Simulation summary

With HSE06, we obtain for Sr4SiGeO8 (space group F222) an energy of mixing ΔE_mix (reference states: Sr2GeO4 and Sr2SiO4, both in space group Fddd) of 3.246 meV/atom.
With PBEsol, we obtain for a (10-10) slab of calcium palladium indium germanide Ca3Pd2In3Ge (space group P-62m, #189) (6.6 Å thick film) (remark: doubtful) an average DOS within approximately ±0.2 eV of the Fermi level of 0.534 states/eV per atom.
With rVV10, we obtain for a neutral Se-on-S antisite (Se(S)) (site 1 of 3) in ZrSnS3Se (space group Cm, #8) (36 atoms per supercell, pure elements as reference) a formation energy E_f of 0.4 eV.
Calculations on a neutral In-on-P antisite (In(P)) (site 1 of 4) in indium aluminum phosphide InAl3P4 (space group Pm, #6) (32-atom host supercell) with DD-r2SCANH (remark: doubtful) yield a computed largest energy gap near the Fermi level of 0.867 eV.